First-principles data

At the r²SCAN level, silver hopping between interstitial positions in Nb₄N₃ (I4/mmm, no. 139) shows a Q_B(Ag, TS) from Bader charge analysis of -0.72 e, a magnetic moment of Ag at the transition state of 0 Bohr magnetons, a transition-state relaxation volume of 21.9 Å³, a shortest Ag-Nb interatomic distance at the saddle point of 2.31 Å and a shortest Ag-N interatomic distance at the saddle point of 2.49 Å.
According to r²SCAN, an interstitial Ag atom in amorphous SiOC with 9% C and no H (charge q = +1, average of all cells) (remark: the glass is a bond-switching model) has a QTAIM charge of Ag at the transition state of migration of 0.82 e, a transition-state total magnetic moment for migration of 0.0 Bohr magnetons, a distance from Ag to its nearest atom at the transition state of migration of 2.42 Å and a strain energy of the amorphous host at the migration saddle point of 0.30 eV.
At the r²SCAN level, an extra Ag atom in organosilicate glass (SiCOH) with CH2 as a quarter of its bridges (charge -1, mean over cells' lowest sites) (remark: the glass is a bond-switching model) shows a Bader charge of Ag of 0.13 e and a net spin moment of 0.0 Bohr magnetons.
According to r²SCAN, one extra Ag atom in phosphosilicate glass whose P:Si atomic ratio is 1:8 (charge q = +1, average of all cells) (remark: the glass is a bond-switching model) has a Q_Bader(Ag) at the initial minimum of the migration path of 0.77 e, an initial-state total magnetic moment for migration of 0.0 Bohr magnetons, a nearest-neighbor distance of Ag in the initial state of migration of 2.23 Å and a network deformation energy of the glass in the initial configuration of the diffusion hop of 0.34 eV.